DFT results

r2SCAN+rVV10 gives RbCoBiCl6 in P312 a computed band-gap energy of 1.67 eV.
EV93 gives Ag2Al2STe3 in P1 a harmonic mean of the directional hole effective masses of 0.367 mₑ.
AM05 gives lead on the aluminum site (PbAl) (next to 4 Al, 2 Mo and 6 Ti) in Ti4MoAl3 in Cm (1 in 15) a density of states within about 0.4 eV of the Fermi energy of 0.863 states/eV per atom.
PBEsol gives the (100) surface of Ta5Co in C2/m (4.8 Å film) a nearest-neighbor distance averaged over all atoms of 2.603 Å, a film thickness (nucleus to nucleus) of 2.752 Å and a shortest interatomic distance of 2.579 Å.
PBEsol predicts that a (001)-oriented surface of AuAg in Pmma (10.0 Å film) has a surface formation energy of 1.03 J/m^2.
r2SCAN predicts that a neutral vacant nitrogen site (VN) (site 2 of 2) in Zr3Mo3N4 in R32 (40-atom cell) has a mean outward relaxation of the nearest neighbours around the defect of 0.034 Å and a largest host-atom relaxation distance of 0.132 Å.
PBEsol predicts that nitrogen on the oxygen site (NO) in LuCu6O8 in I4/mmm (1 in 16) has a density of states within about 0.4 eV of the Fermi energy of 0.452 states/eV per atom.
r2SCAN gives the (10-10) surface of Ti6SnSb2 in P-62m (6.2 Å film) a nearest-neighbor distance averaged over all atoms of 2.763 Å, a film thickness (nucleus to nucleus) of 4.275 Å and a shortest interatomic distance of 2.718 Å.
PBEsol predicts that a neutral Hf vacancy (14-fold site) in Hf5Zn3 in P4/mmm (32-atom cell) has a density of states within about 0.4 eV of the Fermi energy of 0.738 states/eV per atom.
HSE06 predicts that the (010) surface of TiHf2NbO8 in Cmmm (10.2 Å film) has a density of states within about 0.2 eV of the Fermi energy of 0.105 states/eV per atom, a DOS spin polarization near E_F of 100 % and a maximum local spin moment of 0.731 μB.
HSE06 predicts that S substituting for O in delafossite CuAlO2 in R-3m (1 in 14) has a computed maximum bandgap in the neighbourhood of the Fermi energy of 3.361 eV and a computed E_gap (HOMO-LUMO) of 3.361 eV.
r2SCAN predicts that a (010)-oriented surface of Sn4OF6 in P212121 (10.7 Å film) has a surface formation energy of 0.13 J/m^2.